Simulation summary

At the r2SCAN level, a neutral oxygen-site vacancy (v(O)) (4-fold site) in SrAlVO₅ [C2/c, no. 15] (32-atom cell) shows a net spin moment of the cell of 2 μB and a largest spin moment on one atom of 1.194 μB.